First-principles data

We ran HSE06 on r²SCAN geometries on a Ga atom (neighbours O at 1.77, 1.83 and 1.88 Å; nearest metal In at 2.85 Å; 2.5 Å from the defect) at an O vacancy holding one H (charge 0; as H on metal; the missing O was bonded to 1 In, 1 Ga and 2 Zn; nearest metals Zn at 2.0 Å, Zn at 2.0 Å, Ga at 2.5 Å, In at 2.6 Å and Ga at 3.3 Å) in amorphous-phase InGaZnO₄ (remark: a learned potential made the glass; this form is never the stable one in HSE06) and found that its s-like net spin within the atom's PAW radius is 0.023 electrons, its p contribution to the atom's net spin in its projector augmented-wave (PAW) sphere is 0.050 electrons and its d-orbital spin population in the atom's PAW sphere is 0.019 electrons.